Calculated properties

| Formula | Symmetry | System | Method | Remark | Result |
|---|---|---|---|---|---|
| Cd4O8SiSn | P2/m | external pressure of 6 GPa | HSE06@PBE | - | theoretical smallest direct gap 2.450 eV |
| C2Cr3HfN2 | R-3m | - | DFT-HSE06 | not the ground state | density of states within about 0.2 eV of the Fermi level 0.276 states/eV per atom; spin polarisation near the Fermi level 83.22 %; largest spin moment on one atom 2.739 μB |
| Au4Bi3Ga3 | P3m1 | under biaxial strain of +0.5% in the (0001) plane | DFT-r2SCAN | - | volume 24 Å³ per atom |
| Bi5Hg2Pb | Cm | - | PET-OMat-S (machine-learned potential) | doubtful: it relaxed to a cell whose proportions differ from the given one's by over 8% | lowest optical phonon at the zone centre (negative if imaginary) 14.38 cm⁻¹ |
| CoFe6NiPt2 | P4mm | external pressure of 2.5 GPa | DFT-r2SCAN | - | lattice constant a 2.753 Å; lattice constant c 16.28 Å; density 11.34 g/cm³; mean distance to the nearest neighbour 2.514 Å; shortest distance from Ni to its first shell of neighbours 2.441 Å; longest distance from Ni to its first shell of neighbours 2.950 Å |
| CdCl6RbSb | P312 | under biaxial strain of -1.2% in the (0001) plane | DFT-r2SCAN | - | energy relative to the unstrained cell 0.873 meV/atom; mean in-plane stress, positive in tension -0.334 GPa |
| Ag2HfSe3 | C2/m | at 1 GPa | DFT-r2SCAN | - | theoretical smallest direct gap 1.048 eV |
| H7NSSi2 | Cc | - | r2SCAN+rVV10 | - | electron effective mass 0.68 electron masses |
| Cl5Cs2In | P4/mmm | - | DFT-PBEsol | without LO-TO splitting | highest zone-center phonon 271 cm⁻¹ |
| CuPRu | F-43m | - | DFT (LDA) | - | density of states within about 0.2 eV of the Fermi level 0.471 states/eV per atom; mean Fermi velocity 6.293 10⁵ m/s |
| Fe3Mn3NiPd | C2/m | - | DFT-PBEsol | - | lattice constant a 5.835 Å; lattice constant b 8.062 Å; lattice constant c 4.992 Å; density 8.666 g/cm³; mean distance to the nearest neighbour 2.488 Å |
| InNb3Ru4 | R-3m | under biaxial strain of -1.5% in the (0001) plane | DFT-HSE06 | - | density of states within about 0.2 eV of the Fermi level 0.634 states/eV per atom; energy relative to the unstrained cell 9.319 meV/atom; mean in-plane stress, positive in tension -6.510 GPa |
| MnMoTe4 | P-3m1 | - | r2SCAN+rVV10 | - | formation energy -0.2 eV per atom |
| Cu2GaAlSe4 | Aem2 | +2.4% biaxial strain in the (001) plane | DFT-r2SCAN | - | longest distance from Ga to its first shell of neighbours 2.517 Å; strain normal to the (001) plane -2.920 % |
| AgCu3Se2 | C2/m | - | MACE-MPA-0 (machine-learned potential) | - | formation energy -0.1 eV per atom |
| Sr2FeCuO4 | C2/m | - | DFT-PBEsol | - | volume 15 Å³ per atom |